DFT results

When Sr2ScRh4Sn3 in No. 115 is calculated with DFT (r2SCAN), the zz component of the Sr electric-field-gradient tensor in its principal axis system is 1.54 ×10²¹ V/m², the η_Q(Sr) is 0.52, the absolute value of eQV_zz/h at the strontium nucleus is 11.3 MHz, the highest zero-field quadrupole resonance frequency of the Sr nuclei is 1.85 MHz, the zz component of the Sc electric-field-gradient tensor in its principal axis system is 2.87 ×10²¹ V/m² and the η_Q(Sc) is 0.00.

We ran DFT (r2SCAN) on Cu5Ge2Se7 in No. 5 and found that its zz component of the Ge electric-field-gradient tensor in its principal axis system is 5.28 ×10²¹ V/m², its η_Q(Ge) is 0.08, its absolute value of eQV_zz/h at the germanium nucleus is 25.0 MHz and its highest zero-field quadrupole resonance frequency of the Ge nuclei is 4.17 MHz.

When Rh2PdSn in No. 123 is calculated with DFT (r2SCAN), the zz component of the Sn electric-field-gradient tensor in its principal axis system is -1.24 ×10²¹ V/m² and the η_Q(Sn) is 0.00.

We ran DFT (r2SCAN) on Ni3Rh3Zn in No. 148 and found that its zz component of the Zn electric-field-gradient tensor in its principal axis system is 0.77 ×10²¹ V/m², its η_Q(Zn) is 0.00, its absolute value of eQV_zz/h at the zinc nucleus is 2.26 MHz and its highest zero-field quadrupole resonance frequency of the Zn nuclei is 0.677 MHz.